DFT results

Task: estimate the HISS result for Mg<sub>3</sub>GaO in No. 221.
Answer: calculated band gap 0.00 eV

Q: What does HISS give for Fe2AlSi2 in P-3m1?
A: The calculated band gap is 0.00 eV.

Q: What does DFT-HSE06 give for ordered SrGaAlTe<sub>0.5</sub>S<sub>3.5</sub> in No. 8 (uniaxial [100] strain of +1.2%)?
A: The calculated band gap is 3.79 eV.

Q: What does rVV10 give for ordered SnTeS<sub>0.25</sub>Se<sub>0.75</sub> in No. 8?
A: The calculated band gap is 0.00 eV.

Task: estimate the r2SCAN+SOC result for BaMgAl in No. 139.
Answer: calculated band gap 0.00 eV

Task: estimate the B3PW91 result for Be<sub>3</sub>HgTe<sub>4</sub> in No. 215 (under biaxial strain of +3% in the (110) plane, other dimensions fixed).
Answer: calculated band gap 2.05 eV

Task: estimate the DFT-r2SCAN result for ZrPdIn<sub>2</sub> in No. 123.
Answer: calculated band gap 0.00 eV

Q: What does DFT-HSE06 give for LiHg2TlTe2Se2 in C2?
A: The calculated band gap is 0.70 eV.

Q: What does DFT-r2SCAN give for V<sub>2</sub>Ru in No. 12?
A: The calculated band gap is 0.00 eV.

Q: What does DD-r2SCANH give for B2AsSb in P-4m2 (-0.75% uniaxial strain along [001])?
A: The calculated band gap is 1.37 eV.

Q: What does DFT-HSE06 give for HgZnSe2 in P3m1?
A: The calculated band gap is 0.61 eV.

Task: estimate the DFT-HSE06 result for BeHg2ZnTe4 in R3m (+1.2% biaxial strain in the (10-10) plane).
Answer: calculated band gap 0.70 eV

Task: estimate the DFT-HSE06 result for ZnPbSnSe<sub>3</sub> in No. 156.
Answer: calculated band gap 0.00 eV

Q: What does DFT-r2SCAN give for ordered Zr<sub>0.25</sub>Ti<sub>0.75</sub>TaSi in No. 38?
A: The calculated band gap is 0.00 eV.

Q: What does DFT-HSE06 give for Ga<sub>4</sub>GeSb<sub>2</sub>Te in No. 121?
A: The calculated band gap is 0.82 eV.

Task: estimate the r2SCAN+SOC result for Cu<sub>2</sub>HgPbS<sub>4</sub> in No. 121 (at a pressure of 4 GPa).
Answer: calculated band gap 0.00 eV

Task: estimate the WC result for BaScSiF in P4/nmm (+0.75% biaxial strain in the (100) plane).
Answer: calculated band gap 0.51 eV

Task: estimate the DFT-PBEsol result for Sr<sub>6</sub>Pb<sub>2</sub>SO in No. 225.
Answer: calculated band gap 0.00 eV

Task: estimate the HSE06+D3(BJ) result for ordered Sn<sub>2</sub>Se<sub>2.5</sub>S<sub>0.5</sub> in No. 10.
Answer: calculated band gap 0.00 eV

Q: What does DFT-PBEsol give for Ga<sub>3</sub>B<sub>2</sub>P<sub>5</sub> in No. 160 (constrained to the Ga<sub>3</sub>B<sub>2</sub>As<sub>5</sub> lattice)?
A: The calculated band gap is 0.55 eV.

Task: estimate the DFT-HSE06 result for ordered MgSn<sub>0.5</sub>Si<sub>0.5</sub>N<sub>2</sub> in No. 121.
Answer: calculated band gap 2.69 eV

Task: estimate the r2SCAN+rVV10 result for WO<sub>2</sub>F<sub>2</sub> in No. 26.
Answer: calculated band gap 2.85 eV

Q: What does HSEsol give for ordered TiS<sub>0.5</sub>SeTe<sub>0.5</sub> in No. 156?
A: The calculated band gap is 0.00 eV.

Task: estimate the DFT-PBEsol result for Li<sub>2</sub>Ba<sub>2</sub>ZrS<sub>5</sub> in No. 12 ((001) biaxial strain, ε = +1%).
Answer: calculated band gap 0.84 eV

Task: estimate the DD-r2SCANH result for Sr<sub>2</sub>MgSe<sub>3</sub> in No. 164 (constrained to the Sr<sub>2</sub>MgS<sub>3</sub> lattice).
Answer: calculated band gap 3.31 eV

Q: What does GW (G₀W₀@PBEsol) give for ordered ZnS<sub>0.4</sub>Se<sub>0.2</sub>Te<sub>0.4</sub> in No. 160 (uniaxial [1-100] strain of +1.5%, laterally clamped)?
A: The calculated band gap is 1.14 eV.

Task: estimate the vdW-DF-cx result for ordered In<sub>0.375</sub>Al<sub>0.625</sub>P<sub>0.75</sub>As<sub>0.25</sub> in No. 160.
Answer: calculated band gap 0.73 eV

Task: estimate the DFT-HSE06 result for HfPt<sub>2</sub>Ni in No. 123.
Answer: calculated band gap 0.00 eV

Task: estimate the DFT-PBEsol result for Rb<sub>2</sub>NaRhI<sub>2</sub>Br<sub>4</sub> in No. 12.
Answer: calculated band gap 1.39 eV

Task: estimate the DFT-PBEsol result for K<sub>2</sub>TeO<sub>4</sub> in No. 139 (remark: doubtful: two programs disagree under PBEsol).
Answer: calculated band gap 1.08 eV

Task: estimate the DFT-HSE06 result for chalcopyrite ZnSiAs<sub>2</sub> (at a pressure of 1.5 GPa).
Answer: calculated band gap 1.78 eV
Experiment gives ZnSiAs2 (chalcopyrite, I-42d) at ambient pressure a band gap of 1.7 eV (300 K, direct).

Q: What does DFT-PBEsol give for Al<sub>3</sub>B<sub>2</sub>NP<sub>4</sub> in No. 160?
A: The calculated band gap is 0.00 eV.